First-principles data

r²SCAN+rVV10 on rev-vdW-DF2 geometries predicts that an ordered monolayer of the sulfonic acid C6H6O3S (R-SO3H → RSO3* + H*, R = phenyl, H* on a surface anion) on bare RuO2(110) (remark: not checked against measurements; r2SCAN+rVV10's magnetism here may be an artefact; a small difference, which magnifies errors; at one density or more, not every molecule is bonded to the surface; at one density or more, without spin, though the layer may be magnetic) has a ΔE_rxn per additional molecule for a coverage change from 3.40 to 5.10 nm⁻² (exothermic if negative) of 0.4 eV.
optB88-vdW on rev-vdW-DF2 geometries gives an ordered monolayer of the phosphonic acid C6H7O3P (R-PO(OH)2 → RPO3H* + H*, R = phenyl, H* on a surface anion) on bare hexagonal La₂O₃(0001) (remark: not checked against measurements; a small difference, which magnifies errors; at one density or more, protons moved, so the layer isn't quite the equation's product; at one density or more, includes a rearrangement of the surface) a ΔE_rxn per additional molecule for a coverage change from 2.99 to 3.74 nm⁻² (exothermic if negative) of -4.0 eV and a ΔE_rxn per additional molecule for a coverage change from 3.74 to 4.99 nm⁻² (exothermic if negative) of -0.2 eV.
r²SCAN+rVV10 on rev-vdW-DF2 geometries predicts that an ordered monolayer of the carboxylic acid C5H10O2 (R-COOH → RCOO* + H*, R = butyl, H* on a surface anion) on clean rutile GeO₂ (110) surface (remark: not checked against measurements; sensitive to the slab's thickness; a small difference, which magnifies errors) has a ΔE_rxn per additional molecule for a coverage change from 2.80 to 3.74 nm⁻² (exothermic if negative) of -1.6 eV.
BEEF-vdW on rev-vdW-DF2 geometries predicts that an ordered monolayer of the alkyne C10H18 (R-C≡CH → RCC* + ½ H2, R = octyl) on bare Ir(111) (remark: not checked against measurements; a thicker slab probably binds a little more strongly; a small difference, which magnifies errors) has a ΔE_rxn per additional molecule for a coverage change from 3.93 to 4.49 nm⁻² (exothermic if negative) of -1.2 eV and a ΔE_rxn per additional molecule for a coverage change from 4.49 to 5.24 nm⁻² (exothermic if negative) of -1.0 eV.
optB88-vdW on rev-vdW-DF2 geometries gives an ordered monolayer of the phosphonic acid C6H2F5O3P (R-PO(OH)2 → RPO3H* + H*, R = pentafluorophenyl, H* on a surface anion) on bare AlN(10-10) (remark: not checked against measurements; a small difference, which magnifies errors; at one density or more, protons moved, so the layer isn't quite the equation's product; at one density or more, the molecules pull a cation off the surface, and may etch it) a ΔE_rxn per additional molecule for a coverage change from 3.24 to 4.32 nm⁻² (exothermic if negative) of -2.9 eV.
optB88-vdW on rev-vdW-DF2 geometries predicts that an ordered monolayer of the thiol C7H8S (R-SH → RS* + H*, R = benzyl, H* on a surface anion) on bare α-Al₂O₃(0001) slab (remark: not checked against measurements; a small difference, which magnifies errors) has a ΔE_rxn per additional molecule for a coverage change from 2.56 to 3.41 nm⁻² (exothermic if negative) of -1.4 eV and a ΔE_rxn per additional molecule for a coverage change from 3.41 to 5.11 nm⁻² (exothermic if negative) of -1.6 eV.
rev-vdW-DF2 gives an ordered monolayer of the sulfonic acid C6H6O3S (R-SO3H → RSO3* + ½ H2, R = phenyl) on pristine Ta(110) (remark: not checked against measurements; a small difference, which magnifies errors; at one density or more, a packing with broken molecules is lower, so the layer may not last) a ΔE_rxn per additional molecule for a coverage change from 4.35 to 5.21 nm⁻² (exothermic if negative) of 0.3 eV.
rev-vdW-DF2 gives an ordered monolayer of the alkene C20H40 (C-H* + R-CH=CH2 → C-CH2CH2R*, R = octadecyl) on H-saturated diamond(111) with a single H bonded to each surface C atom (remark: not checked against measurements; a small difference, which magnifies errors) a ΔE_rxn per additional molecule for a coverage change from 3.65 to 4.56 nm⁻² (exothermic if negative) of -2.4 eV and a ΔE_rxn per additional molecule for a coverage change from 4.56 to 5.21 nm⁻² (exothermic if negative) of -1.7 eV.